DFT results

According to HISS, an O vacancy near the SiO<sub>2</sub>/4H-SiC(11-20) interface (layer: amorphous SiO<sub>2</sub>, distance from interface 1: 3.9 Å, bonded atoms: 2 Si) (remark: one site in one model; shallow levels aren't counted) has an energetically favored charge state across the whole 4H-SiC bandgap of 0.00 e.